r²SCAN+D4 gives Cs2MgI3Cl in Immm (remark: doubtful) a hole eff. mass (directional harmonic avg.) of 4.196 m_e. LDA (VWN) gives rhombohedral Sr4N2HI in No. 166 (remark: doubtful) a hole eff. mass (directional harmonic avg.) of 3.725 m_e. r2SCAN predicts that Mg3HgSe2Te2 in P3m1 has a hole eff. mass (directional harmonic avg.) of 0.284 m_e. r²SCAN+rVV10 predicts that Ba4SnSiSe8 in Pm (remark: doubtful) has a hole eff. mass (directional harmonic avg.) of 0.435 m_e. PBEsol predicts that Al5P3As2 in I-4m2 has a hole eff. mass (directional harmonic avg.) of 0.320 m_e, a Voigt–Reuss–Hill shear modulus of 43.18 GPa, a VRH Young's modulus of 110.0 GPa, a C11 of 147.5 GPa and a C12 of 34.35 GPa. r2SCAN gives monoclinic In2Au2TeSe3 in No. 5 (remark: doubtful) a hole eff. mass (directional harmonic avg.) of 0.799 m_e. optB86b-vdW predicts that cubic AgLa5S8 in No. 216 has a hole eff. mass (directional harmonic avg.) of 2.146 m_e. r2SCAN predicts that trigonal Ta2K3PO9 in No. 164 (remark: doubtful) has a hole eff. mass (directional harmonic avg.) of 1.374 m_e. TASK gives PbZn3S4 in I-42m a hole eff. mass (directional harmonic avg.) of 1.017 m_e. r²SCAN+D3(BJ) gives triclinic Au2P2SeS3 in No. 1 a hole eff. mass (directional harmonic avg.) of 0.737 m_e, a frequency of the highest optical mode at Γ in the computed cell of 666.7 cm^-1 and an excess enthalpy over a mechanical mixture of Cm AuPS2 and Cm AuPSe2 of 10.02 meV atom⁻¹. HSE06 gives cubic TaAlBa2O6 in No. 225 (remark: doubtful) a hole eff. mass (directional harmonic avg.) of 1.184 m_e. r2SCAN gives tetragonal ZnNaAsO4 in No. 82 (remark: doubtful: two programs disagree under PBEsol) a hole eff. mass (directional harmonic avg.) of 5.818 m_e. r2SCAN predicts that rhombohedral NaYOS in No. 166 has a hole eff. mass (directional harmonic avg.) of 2.465 m_e. r²SCAN+D3(BJ) predicts that monoclinic K2SbBr5 in No. 5 has a hole eff. mass (directional harmonic avg.) of 1.309 m_e. LDA gives monoclinic CdNa2GeSe2S2 in No. 5 a hole eff. mass (directional harmonic avg.) of 0.783 m_e. PBEsol gives monoclinic In2Rb2As2O in No. 12 (remark: doubtful) a hole eff. mass (directional harmonic avg.) of 0.321 m_e. LDA gives orthorhombic Na2KCsC4 in No. 25 (remark: doubtful) a hole eff. mass (directional harmonic avg.) of 1.692 m_e. r2SCAN gives cubic Na2RbP in No. 225 a hole eff. mass (directional harmonic avg.) of 0.393 m_e. TASK predicts that orthorhombic ZnHg3S2Se2 in No. 35 has a hole eff. mass (directional harmonic avg.) of 0.215 m_e. PBEsol predicts that trigonal RhKTe2 in No. 164 has a hole eff. mass (directional harmonic avg.) of 0.604 m_e, a Voigt–Reuss–Hill shear modulus of 25.47 GPa, a VRH Young's modulus of 64.51 GPa, a C11 of 96.86 GPa and a C12 of 33.76 GPa. LDA gives tetragonal AlMnSi in No. 107 (remark: doubtful) a hole eff. mass (directional harmonic avg.) of 1.034 m_e. r2SCAN predicts that SrBe2P2 in P-3m1 has a hole eff. mass (directional harmonic avg.) of 0.285 m_e. PBEsol gives monoclinic ScYGeO5 in No. 15 a hole eff. mass (directional harmonic avg.) of 1.042 m_e and a frequency of the highest optical mode at Γ in the computed cell of 789.7 cm^-1. LDA predicts that orthorhombic MgBe4Se4Te in No. 44 has a hole eff. mass (directional harmonic avg.) of 0.476 m_e.